Simulation summary

Compound  Symmetry  Case  Functional  Remark  Result
amorphous oxide with a metal composition of In:Ga:Zn = 1:3:2  -  O atom (bonded to 1 In and 2 Ga; 2.63 Å from the defect) at an O vacancy (charge 0; the missing O was bonded to 1 In and 2 Ga; nearest metals Ga at 1.5 Å, Ga at 1.6 Å, In at 2.7 Å, Zn at 3.3 Å and In at 3.5 Å)  HSE06 on r2SCAN geometries  such values missed their lab check; a learned potential made the glass  quadrupole coupling C_Q of ¹⁷O 5.31 MHz
Si–N bond scission by NH4⁺/HF2⁻ in water for the Si(OH)3-NH2 cluster model of silicon nitride  -  associative mechanism, 3 additional explicit waters, preformed etchant complex at 1 mol/L  LC-ωPBE-D3(BJ)/SMD//B3LYP-D4  this method missed its lab check; the change with temperature is unreliable; ωB97M-V's Si-N barriers are far below those from measured etch rates  log10 of the Eyring rate per bond in s⁻¹ (80 °C, 1 mol/L of preassociated etchant) 8.2
(0001) surface of ruthenium with every fcc hollow occupied by one hydrogen atom  -  N atom (in C8H25N4Ti, which has no bond to the surface; bonded to 2 C and Ti; one of 3 alike) of reacted Ti(NMe2)4 (turned into C8H25N4Ti (with H from the slab, with no bond to the surface)), coverage 0.99 × 10¹⁴ cm⁻²  PBEsol ΔSCF on r2SCAN+rVV10 geometries  not checked against measurements; other products may be lower; the hole is probably overscreened in this small cell; a charge-transfer final state, so the main line may lie higher  core-level N 1s binding-energy shift (relative to N bonded to 2 C and Ti in gaseous Ti(NMe2)4, after adding the adsorbate-free surface's work function) 1.18 eV
bare W(110) slab  -  reaction [C4H11O3Si]* + Mo(CO)6 → [C4H11O3Si]Mo(CO)5* + CO at a full inhibitor layer of butyltrihydroxysilane (bound by Si(nBu)(OH)3 → SiC4H11O3* + ½ H2; 5.4 per nm²), less one molecule per cell,, supercell area of 1.48 nm²  r2SCAN+rVV10  not checked against measurements; from a constrained structure, not a true saddle; the reference layer relaxed to a lower form; the top may be a constrained point on the way into the layer  transition-state energy (relative to the separated reactants) 2.12 eV
rutile SnO2  -  point defect S_O  HSE06  a further charge may be stable  highest stable charge 6 e; lowest stable charge 0.00 e
α-quartz SiO2  P3221  point defect O_i, charge +1, spin 1/2, about C1 symmetry, nucleus: O with 2 Si at 1.58 to 1.64 Å, 3.34 Å from the atom with the most spin  r2SCAN on HSE06 geometries  -  quadrupole coupling eQVzz/h of ¹⁷O -5.23 MHz; net spin on the atom (in its Voronoi cell) 0.022 electrons
non-crystalline Si3N4 with 4.3 surface NH2 and 4.3 surface NH per square nanometer  -  dimethylbis(methylcyclopentadienyl)hafnium adsorbed on a full inhibitor layer of acetylacetone (enol) (bound by Hacac + NH2* → C5H7O2* + NH3; 3.4 per nm²), supercell area of 1.16 nm²  transition-state theory on HSE06-D3(BJ)//r2SCAN+rVV10  not checked against measurements; one patch of a glass that a learned potential made; the slab has a lower form; with estimated vibrations  Arrhenius activation energy of molecular desorption (250 °C) 0.68 eV; log10 of the rate constant of molecular desorption in s⁻¹ (150 °C) 10.2; log10 of the rate constant of molecular desorption in s⁻¹ (250 °C) 11.8; log10 of the rate constant of molecular desorption in s⁻¹ (350 °C) 12.9
InGaZnO4 quenched into the amorphous state at 3 K ps⁻¹  -  In atom (bonded to 4 O and 1 H; to 5 O without the defect; 2.13 Å from the defect) at an O vacancy holding two H (charge 0; as two H on metals; the missing O was bonded to 3 In and 1 Zn; nearest metals Zn at 1.9 Å, In at 2.2 Å, In at 2.2 Å, In at 2.3 Å and Ga at 3.1 Å)  LAK on r2SCAN geometries  such values missed their lab check, which had only other elements; a learned potential made the glass  quadrupole coupling C_Q of ¹¹⁵In 183 MHz